Calculated properties

F at the Σ27 (115)[1-10] symmetric tilt grain boundary in fcc Cu, substituting for Cu 1.0 Å from the boundary plane, one solute atom per 1.00 nm² by DFT (r2SCAN) (remark: this method missed its lab check) => segregation energy from substitutional solution in bulk copper (negative when the solute is bound) -0.32 eV
2H-WSe2, H–vacancy defect pair (H_i–Vac_Se), 2H polytype, at the measured lattice, charge 0, Cs symmetry, local vibrational mode: the 2nd highest of 3, an asymmetric W-H-W stretch by DFT (r2SCAN) => harmonic frequency ω 1169 cm-1, harmonic frequency with the defect's H replaced by D 829 cm-1